formula, symmetry, system, method, result
Co2TeO3, C2/c, at 600 K, r2SCAN+U, lattice thermal conductivity κL in the a direction 3.9 W/(m·K); κ_lat (b axis) 1.4 W/(m·K); lattice thermal conductivity κl in the c direction 2.5 W/(m·K)
Cu2SiSeS2, Imm2, -, r2SCAN, C11 137 GPa; C12 40.8 GPa; C13 68.4 GPa; C22 145 GPa; C23 63.2 GPa; C33 112 GPa